Simulation summary

Q: What does r²SCAN's bands fitted to HSE06's (with spin-orbit coupling) give for intermetallic BaMg₂Bi₂ in P3̄m1 (temperature: 900, bands: hse06, carriers: holes, doping: 19)?
A: The HSE06 band gap of the underlying bands, including spin–orbit coupling is 0.44 eV.

Task: estimate the r2SCAN result for the intermetallic LiFe₂Ru₆Al₃(110) surface in Immm.
Answer: surface energy 2.5 J m-2

Task: estimate the r²SCAN+rVV10 result for intermetallic CuCd in Pm3̄m.
Answer: bulk modulus K 111 GPa

Q: What does a thermal average over PBEsol's bands (fitted to HSE06's, with spin-orbit coupling) give for ordered Cd₀.₂₅Zn₀.₇₅Te in P4̄3m (carriers: electrons)?
A: The electron conductivity effective mass (HSE06) is 0.122 m₀.

Q: What does r²SCAN+rVV10 give for SbBr₄ in Cmmm?
A: The net magnetic moment μ is 0.0 Bohr magnetons per atom.

Task: estimate the a fit to the RPA's screening (on r²SCAN's bands) result for Be₆PN₃ in Ia3̄.
Answer: range-separation parameter 1.38 Å⁻¹

Q: What does phonons alone in PBEsol, with the spins held in order, at 300 K give for intermetallic Fe₃Co₂Ga₃ in Cmmm?
A: The intrinsic (phonon-limited) resistivity ρ at 300 K is 25.29 micro-ohm cm and the phonon-limited electron MFP at 300 K is 10.9 nm.

Q: What does Boltzmann equation in r²SCAN+rVV10 give for KGaAl₂SnP₄ in P6₃mc (temperature: 300)?
A: The Tr(κ_L)/3 at 300 K from DFT (r2SCAN) and the Boltzmann transport equation is 11.85 W/(m·K), the κ_lat along the lowest-conductivity axis (T = 300 K, r2SCAN+rVV10) is 2.30 W/(m·K), the κ_L,max/κ_L,min (r2SCAN+vdW, 300 K) is 7.2, the mean fractional phonon linewidth ⟨Γ/ω⟩ at T = 300 K from vdW-corrected r²SCAN is 0.6 % and the off-diagonal fraction κ_OD/κ_L at 300 K (BTE, r2SCAN) is 0.67 %.